Simulation summary

With r2SCAN+rVV10, we obtain for Zn4P2BrCl (I-42m) (face: (0 0 1)) a mean surface energy of the equilibrium shape of 0.59 J/m², a share of the equilibrium shape on its main form of face of 33 %, a flatness of the equilibrium shape of 1.51, an elongation of the equilibrium shape of 1, a sphericity of the equilibrium shape of 0.93 and a formation energy of a 5 nm particle of -0.492 eV per atom.
With r2SCAN+rVV10, we obtain for ZnSnAs2 (P-4m2) (face: (0 0 1)) a mean surface energy of the equilibrium shape of 0.82 J/m², a share of the equilibrium shape on its main form of face of 31 %, a flatness of the equilibrium shape of 1.2, an elongation of the equilibrium shape of 1, a sphericity of the equilibrium shape of 0.96 and a formation energy of a 5 nm particle of -0.087 eV per atom.
Calculations on hexagonal LiMo3S8Ta (P6_3/mmc, No. 194) (face: (0 0 1)) with DFT (r2SCAN) yield a mean surface energy of the equilibrium shape of 0.43 J/m², a flatness of the equilibrium shape of 6.13, an elongation of the equilibrium shape of 1 and a formation energy of a 5 nm particle of -1.038 eV per atom.